When interstitial Ta in amorphous Si$_2$N$_2$O (q = +2, ensemble mean over amorphous models, lowest-energy site in each) is calculated with DFT (r2SCAN) (remark: this method missed its lab check; a learned potential made the glass; the guest binds to a flaw of the glass in some cells), the d$_{min}$(Ta–X), X = any neighbouring atom is 1.93 Å.